DFT results

Crystal; Symmetry; Case; Method; Remark; Result
Pt; Fm-3m; magnesium on the platinum sublattice at the γ_us configuration for (111) slip by 1/6[11-2]; DFT (r2SCAN); not checked against measurements; "segregation energy at the site closest to the fault plane (negative = bound) 0.000 eV; E_seg at the most stable site near the fault, negative for binding -0.073 eV; change in fault energy per 1% of sites, estimated for a dilute random solid solution -5.5 mJ/m²"
Co/Si-terminated CoSi(100) slab with Zr substituted for one of its top-layer Si atoms; -; -; RPBE on rescaled rev-vdW-DF2 geometries; the same calculation in rev-vdW-DF2 missed its lab check on pure metals; energy of segregation from the corresponding site 4.4 Å deep to this site (negative if favorable) -1.30 eV
Ti; P6_3/mmc; lanthanum on the titanium sublattice at the γ_us configuration for (10-10) slip by 1/3[-12-10]; RPBE on r²SCAN geometries; not checked against measurements; "segregation energy at the site closest to the fault plane (negative = bound) -0.545 eV; segregation energy on the site near the fault that is lowest in r2SCAN but not in this method, negative if bound -0.519 eV"
ZrN; Fm-3m; substitutional W on the Zr site at the coherent (111) twin boundary with the mirror plane on the cation layer; RPBE on r²SCAN geometries; "not checked against measurements; the reference site may not be converged"; "segregation energy at the site closest to the fault plane (negative = bound) -0.027 eV; segregation energy on the site near the fault that is lowest in r2SCAN but not in this method, negative if bound -0.009 eV"
substitutional I on one Sc site 2.6 Å below the Sc-terminated ScSi(010) surface; -; axes c < a < b; RPBE on rescaled rev-vdW-DF2 geometries; "the same calculation in rev-vdW-DF2 missed its lab check on pure metals; reference state: run without spin, though it may be magnetic; reference state: metastable, as a structure with a displaced host atom lies lower"; energy of segregation from the corresponding site 4.8 Å deep to this site (negative if favorable) -0.02 eV
Ge; Fd-3m; interstitial Co at the (111) extrinsic stacking fault, charge +1; DFT (r2SCAN); not checked against measurements; ΔE_seg (most stable site in or adjacent to the fault, < 0 if bound) -0.045 eV
Ag; Fm-3m; interstitial N at the coherent twin boundary on (111); RPBE on rescaled r²SCAN geometries (VASP); not checked against measurements; ΔE_seg, most favourable site in the fault, negative values favouring segregation -0.082 eV